compound; symmetry; theory; remark; twist of the spin spiral, by the generalised Bloch theorem [° per nm]
ZnFeIn2Ga2O7N; P3m1; LDA+U; -; 724
CuFeRh2O5; No. 187; LDA+U; -; 771
Mn2CoGe; No. 119; LDA; -; 205
LiMnSBr; No. 31; LDA+U; -; 328
TiTaO4; I41md; LDA+U; with a gain too small to trust; 324
Sr6ZrTi3Tc2O18; No. 12; LDA+U; -; 182
Sr3MnAsF5; R-3m; LDA+U; -; 244
FeInO3; No. 160; LDA+U; -; 359
Cu2Zn3NiV4O16; No. 12; LDA+U; -; 242
ThMn3Au2; No. 191; LDA; -; 0
LiMnP; R-3m; LDA+U; -; 305